Calculated properties

At the r2SCAN meta-GGA level, a (-111) slab of triclinic Zr11HgPb12O36 in #1 (remark: perhaps lowered by a distortion) shows a surface energy of 0.85 J m⁻².

At the HSE06 hybrid DFT level, tetragonal MgSb2O4 in #135 shows an E_f of -1.76 eV/atom.

According to r2SCAN meta-GGA, tetragonal Cu3Nd4Sb8 in #111 (remark: 4f moments left out) has a total magnetic moment per atom of 0.00 μ_B/atom.

At the HSE06 hybrid DFT level, monoclinic V6Hf2Co2TlNa5O24 in #15 shows a theoretical smallest direct gap of 3.05 eV.